Calculated properties

Compound, System, Functional, Remark, Energy change of the overall reaction per etched atom [eV]
fluorine-terminated m-HfO2(-111) with a F surface density of 18.3 nm⁻², "reaction Hf* + 4 F* + 2 Zn(C2H5)2(g) → Hf vacancy + HfF2(C2H5)2(g) + 2 ZnF(C2H5)(g) at a top Hf atom (originally bonded to 6 F; already out on the surface, 6.3 Å from its lattice site), rebuilt surface, 1.31 nm² simulation cell", rev-vdW-DF2//r²SCAN+rVV10, "r2SCAN+rVV10 missed its lab check on which materials etch; the surface has many rebuilt forms, and lower ones may exist; the surface is metastable, as it has a lower form", 4.20
CuBr(110) facet, "reaction Cu* + Br* + 2 NH3(g) → Cu vacancy + CuBr(NH3)2(g) at a top Cu atom (originally bonded to 3 Br), 1.78 nm² surface cell", r²SCAN+rVV10, "not checked against measurements; the whole slab distorted, so it may not be the real surface", 0.53
(100) ScF3 at the fivefold site, "reaction Sc* + 3 F* + 2 NH3(g) → Sc vacancy + ScF(NH2)2(g) + 2 HF(g) at a top Sc atom (originally bonded to 5 F), 1.62 nm² surface cell", rev-vdW-DF2//r²SCAN+rVV10, r2SCAN+rVV10 missed its lab check on which materials etch; includes a rearrangement of the surface; the vacancy's form may be peculiar to r2SCAN+rVV10, 7.65
amorphous HfOF2 model, "reaction Hf* + 4 F* + 4 SiH4(g) → Hf vacancy + HfH4(g) + 4 SiH3F(g) at a top Hf atom (originally bonded to 6 F), 1.39 nm² surface cell", rev-vdW-DF2//r²SCAN+rVV10, r2SCAN+rVV10 missed its lab check on which materials etch; one site of one small amorphous model, 7.26